Computed values

Formula, Space group, Functional, Remark, Density of states within about 0.2 eV of the Fermi level [states/eV per atom], Spin polarisation near the Fermi level [%], Largest spin moment on one atom [μB]
MnTaSe2Te2, P-6m2, DFT-LDA, not the ground state, 0.782, -15.56, 2.775